r2SCAN molecular dynamics predicts that the recoil ejection of F from the surface of initially clean Cu(111) with 6.1 F atoms added per nm² (4.32 eV F recoil perpendicular to and away from the surface, outermost site, 3 F–Cu surface bonds, cell area 0.66 nm², 0 K, one run) has an upward displacement of the F atom at 8.32 fs of 0.53 angstrom, an upward displacement of the F atom at 18.15 fs of 1.06 angstrom, an upward displacement of the F atom at 28.29 fs of 1.50 angstrom, an upward displacement of the F atom at 43.67 fs of 2.03 angstrom and an upward displacement of the F atom at 62.07 fs of 2.57 angstrom. r2SCAN molecular dynamics predicts that the recoil ejection of F from the surface of initially bare Mo(100), then modified (added F: 15.2 per nm²) (kick along the outward normal to the F atom, which has 2 F-Mo bonds to the surface and is outermost, 0.79 nm² cell at 0 K, one trajectory after a recoil of 4.841 eV) has an upward displacement of the F atom at 7.97 fs of 0.54 angstrom, an upward displacement of the F atom at 17.63 fs of 1.06 angstrom, an upward displacement of the F atom at 28.24 fs of 1.50 angstrom, an upward displacement of the F atom at 45.9 fs of 2.01 angstrom and an upward displacement of the F atom at 72.05 fs of 2.55 angstrom.